First-principles data

formula	case	method	remark	result
m-HfO$_2$	Ba-Sn pair ($\mathrm{Ba_{Hf}}$–$\mathrm{Sn_{Hf}}$), charge -1, spin 1/2, about C1 symmetry, nucleus: Hf with 7 O at 2.02 to 2.32 Å, 2.11 Å from the atom with the most spin	r2SCAN on HSE06 geometries	the isotropic part lacks core polarization	A$_{iso}$(¹⁷⁷Hf) -10.8 MHz; axial part (A∥ − A$_{iso}$)/2 of the ¹⁷⁷Hf hyperfine tensor 0.82 MHz
single Sn atom adsorbed on the pristine β-Si$_3$N$_4$(0001) surface	-	rev-vdW-DF2	the same calculation in r2SCAN+rVV10 missed its lab check on metal adatoms; the surface is metastable, as it has a lower form	adatom binding energy relative to the free atom (negative = bound) -4.030 eV
aqueous reaction [Ca(C$_6$H$_5$O$_2$)(H$_2$O)$_5$]+ + H$_2$O ⇄ [Ca(C$_6$H$_4$O$_2$)(H$_2$O)$_6$] + H+	ligand, in any protonation state: catecholate	LC-ωPBE-D3(BJ)/SMD//B3LYP-D4 with no outer waters and a literature proton hydration energy	the same calculation in ωB97M-V/SMD missed its lab check; the method's mean absolute error on like measurements is 4.1 log units	acidity constant pK_a at 25 °C 16.0
2H-MoTe2 (P63/mmc) with V on 12.5% of the Mo sites (1.6×10²¹ cm⁻³)	bulk layered crystal, periodic array of neutral dopants, at the undoped r2SCAN+rVV10 lattice, no spin-orbit coupling	HSE06 on r2SCAN+rVV10 geometries	not checked against measurements	undoped-host energy of the K conduction-band valley measured from the conduction band minimum 0.175 eV; doped-minus-undoped energy of the conduction valley at K relative to the conduction band edge -0.024 eV; K valley depth below the valence band maximum (undoped host) 0.054 eV
bare Mo(110)	band of the torsion of CH3 bonded to three Mo (one mode per cell) at the reacting site after the step InMe3 → InMe2* + Me*, 1.1 nm² cell	rev-vdW-DF2	such values missed their lab check in r2SCAN+rVV10; the product may have lower forms	harmonic normal-mode frequency 473 cm-1
polar orthorhombic Hf$_{0.25}$Zr$_{0.75}$O$_2$ (space group 29) with cation-site Ga at 6.25% and compensating O vacancies on 1.56% of the O sublattice	fully relaxed, single Zr$_{23}$Hf$_7$Ga$_2$O$_{63}$ SQS	LDA	not checked against measurements	unit-cell edge length a 5.191 angstrom; b 4.997 angstrom; c lattice parameter 5.022 angstrom
α-cristobalite SiO$_2$(101) with a single-silanol density of 4.9 nm⁻²	band of the Si-O stretch of O bonded to Si and Zr (one mode per cell) at the reacting site after the step Zr-O-H* + Hf(NMe2)4 → Zr-O-Hf(NMe2)3* + HNMe2 (earlier: ZrCl4 binds at O-H and loses Cl as HCl, then H2O replaces the grafted group's Cl with OH, releasing HCl (three times)), A$_{cell}$ = 1.6 nm²	r2SCAN+rVV10	not checked against measurements; the product may have lower forms	IR band intensity per simulation cell (electric field along the surface normal) 320 km/mol
clean (110) surface of tungsten	Cl atom (bonded to Zr, and to 3 W of the surface) of intact adsorbed ZrCl4, at a coverage of 0.88/nm²	RPBE ΔSCF on r2SCAN+rVV10 geometries	its lab check passed, but had no case like this; partly dissociated, with a bond stretched by over 18%	Cl 2p3/2 BE (vs. E$_F$, one-point calibration to experiment) 199.68 eV